Task: estimate the r2SCAN+D4 result for triclinic C20H16Br4InS8Se8 (space group P-1).
Answer: density of states within about 0.4 eV of the Fermi level 0.069 states/eV per atom

Task: estimate the r²SCAN result for tetragonal Ti2TaNb5 (space group P42/mmc).
Answer: density of states within about 0.4 eV of the Fermi level 1.525 states/eV per atom

Task: estimate the rev-vdW-DF2 result for trigonal VPtS3Se (space group P3m1) (antiferromagnetic order between adjacent (0001) planes).
Answer: density of states within about 0.4 eV of the Fermi level 0.455 states/eV per atom, largest spin moment on one atom 1.109 μB and energy relative to the ferromagnetic start 0.12 meV per V atom

Q: What does r²SCAN give for monoclinic TaAlSi (space group P21/m) (biaxial ε_∥ = -0.75%, (010) plane)?
A: The density of states within about 0.4 eV of the Fermi level is 0.336 states/eV per atom, the energy relative to the unstrained cell is 1.299 meV/atom and the mean in-plane stress, positive in tension is -1.620 GPa.

Task: estimate the SOGGA result for tetragonal Pd12AuSn3 (space group P4/mmm) (uniaxially strained by +2% along [001], zero transverse strain).
Answer: density of states within about 0.4 eV of the Fermi level 0.749 states/eV per atom, energy relative to the unstrained cell 4.307 meV/atom and uniaxial stress, positive in tension 4.520 GPa

Q: What does GGA-PBEsol give for tetragonal FeNi9Li2 (space group P4/mmm) (fixed FeNi9Cu2 cell)?
A: The density of states within about 0.4 eV of the Fermi level is 1.092 states/eV per atom, the spin polarisation near the Fermi level is -44.43 % and the largest spin moment on one atom is 2.689 μB.

Q: What does GGA-PBEsol give for hexagonal Mn2Fe9Co (space group P-6m2) (uniaxially strained by -4.5% along [0001], zero transverse strain)?
A: The density of states within about 0.4 eV of the Fermi level is 1.185 states/eV per atom and the largest spin moment on one atom is 0.000 μB.

Task: estimate the v2-sregTM result for orthorhombic Al2OTeCl2 (space group Pmmn) (pressure: 1 GPa).
Answer: density of states within about 0.4 eV of the Fermi level 0.131 states/eV per atom